Simulation summary

According to RPBE on r²SCAN geometries, potassium diffusion via vacancies in titanium (space group P63/mmc) (substitutional on the Ti site, paired with V_Ti) (remark: the same calculation in r2SCAN missed its lab check on differences between solutes; a structure wasn't relaxed in its final electronic state) has an activation energy of diffusion with equilibrium vacancies of 2.23 eV and an activation energy of diffusion at a fixed vacancy concentration of 0.15 eV.
According to r²SCAN+rVV10, the clean p(2×2)-reconstructed Si(100) surface with asymmetric (buckled) dimers after uptake of 3.4 S atoms/nm² (1.18 nm^2 surface supercell) (remark: a rebuilt layer, which a real surface needn't reach; this method missed its lab check on level shifts) has a vacuum level offset between the modified and unmodified surfaces (modified minus unmodified), referenced to the bulk-like region of the slab of 0.53 eV.
At the r²SCAN+rVV10 level, a free-standing (010) film of 6 cation layers cut from non-polar orthorhombic (Pbcn) Hf0.5Zr0.5O2 (indexed on a 4.9 × 5.7 × 5.2 Å cell, Hf and Zr in alternate planes, with 1 H2O taken up on each face per 26 Å² cell) (remark: this method missed its lab check; the bare film is only metastable; it may have no barrier to the lower form; only metastable) shows a reaction energy per H2O taken up by the bare film (negative if exothermic) of -1.464 eV.
According to HSE06 on r²SCAN geometries, an O atom (bonded to 1 In and 3 Zn; 3.13 Å from the defect) at interstitial H (charge -1; as a hydroxyl; nearest metals Zn at 2.5 Å, Zn at 2.6 Å, Zn at 2.6 Å, Zn at 2.6 Å and In at 2.7 Å) in amorphous phase of In-Ga-Zn-O with 1:1:2 cation stoichiometry (remark: such values missed their lab check; a learned potential made the glass; it may ionize in a larger cell; metals trap two of the electrons, and in HSE06 such forms are almost never as stable as charge +1; includes a lasting rearrangement of the glass) has a ¹⁷O QCC (C_Q) of 2.69 MHz.
At the r²SCAN level, tungsten diffusion via vacancies in zirconium monocarbide (space group Fm-3m) (substitutional on the Zr site, paired with V_Zr) shows a tungsten Bader net charge in the minimum-energy state of 1.57 e, a μ(W) in the lowest-energy state of 0 μB, a ground-state relaxation volume of -3.4 Å^3 and a d_min(W-C) in the lowest-energy configuration of 2.00 angstrom.
At the r²SCAN level, an indium-on-hafnium substitution complexed with a zirconium-on-hafnium substitution (In_Hf–Zr_Hf) in monoclinic hafnia (space group P21/c) (charge -1, atom: O with 1 Zr at 2.01 Å, 1 Hf at 2.09 Å and 1 In at 2.12 Å, 2.0 Å from the defect) shows a net Bader charge on O in the ground state of -1.28 e and a Bader charge difference Δq of O (defective minus pristine crystal) of 0.01 e.
According to PBEsol ΔSCF on r²SCAN+rVV10 geometries, a surface Ta atom (bonded to 5 N, and to F of the adsorbate; 0.5 Å below the adsorbate-free surface's top heavy atom) beside reacted CF (split into C (on N and Ta) and F (on Ta)) on clean cubic TaN(100) in a distorted geometry (surface concentration Γ = 0.65 nm⁻²) (remark: its lab check passed, but had no case like this; the thin slab distorts; the surface is metastable, as it has a lower form; the slab is probably too thin, so it may be 0.4 eV off; its calibration, in a metal, may not carry over; other products may be lower) has an EB(Ta 4f7/2) (EF = 0, calibrated to one experimental line) of 24.15 eV.
At the r²SCAN level, an added sulfur atom in amorphous Ti35Si22N43 (one simulated sample, most stable site, local environment of Ti at 2.43, 2.55, 2.58 and 2.61 Å, neglecting zero-point motion) (remark: not checked against measurements; a site's energy may be too low, if the glass itself settled; a learned potential made the glass) shows a solution energy per atom at the most stable site relative to triplet S2 gas of -3.10 eV.